We ran HSE on tetragonal ordered Ga0.4Al0.6As in I-4m2 and found that its theoretical E_g^dir is 2.085 eV. When trigonal Hg2Cd4SeTe5 in P3m1 is calculated with r²SCAN, the average volume per atom is 34.3 Å³/atom. When rhombohedral BeMg2Zn2Te5 in R3m (-2.4% uniaxial strain along [1-100]) is calculated with HSE, the theoretical E_g^dir is 2.583 eV. When MgPbTi2O6 in Pmm2 is calculated with r²SCAN (remark: doubtful), the m_h* (harmonic average over directions) is 1.767 m_0. We ran GGA-PBEsol on monoclinic CuZnScSe3 in Cm and found that its E_f is -0.83 eV per atom. We ran DFT-LDA on monoclinic AlB2N3 in Cm (+1% biaxial strain in the (001) plane) and found that its total energy per atom referenced to zero strain is 2.897 meV per atom and its mean in-plane stress σ_∥ (positive = tensile) is 5.381 GPa. When CaMgZn2Al in I-4m2 (-1.5% biaxial strain in the (001) plane) is calculated with SOGGA, the lowest q = 0 optical phonon frequency ν_opt (minus sign if imaginary) is 108.1 cm⁻¹. We ran AM05 on trigonal Si6GeC5 in P31m (+1.5% shear strain between [1-100] and [0001]) and found that its theoretical E_g^dir is 1.380 eV. When monoclinic CuHg2InS4 in Cm (on the lattice of CuHg2InSe4) is calculated with HISS (remark: doubtful: this method may have relaxed the cell to another structure than the given one), the theoretical energy gap is 0.96 eV. When tetragonal K2Bi2O2SSe in P4mm is calculated with rev-vdW-DF2 (remark: doubtful: it includes the strain energy of another functional's geometry), the E_f is -0.92 eV per atom. We ran HSE on triclinic ordered Mg0.5Cd0.5GeP1.5As0.5 in P1 (+3% uniaxial strain along [010]) and found that its theoretical energy gap is 1.80 eV. When SrZnSeO5 in C2/c (on the lattice of SrZnTeO5) is calculated with EV93, the theoretical energy gap is 0.69 eV. We ran HSE on hexagonal MoCu2 in P6/mmm and found that its average volume per atom is 12.9 Å³/atom. We ran GGA-PBEsol on orthorhombic ordered Mg0.4Cd0.6Se0.4Te0.6 in Imm2 (at 2 GPa) and found that its average volume per atom is 29.9 Å³/atom. When monoclinic ordered Ta0.75Nb0.25AsSe in Pm is calculated with GGA-PBEsol (remark: without LO-TO splitting), the top zone-centre optical mode is 302 cm⁻¹. When alpha-Co in P63/mmc is calculated with r²SCAN, the net spin moment is 1.72 μ_B/atom. In experiments on it, the saturation moment per atom is 1.7 μB (0 K).